Simulation summary

Q: What does DFT-HSE06 give for ZnNiPtTi in I-4m2, no. 119 (uniaxial [100] strain of -2.25%, laterally clamped) (remark: doubtful: the average over energy may be far from the value at the Fermi level itself, and can even change the other way)?
A: The DOS within ~0.2 eV of E_F is 0.097 states/eV per atom.

Task: estimate the DFT-PBEsol result for GaZr2N in R3m, no. 160.
Answer: elastic Debye temperature θ_D 486.4 K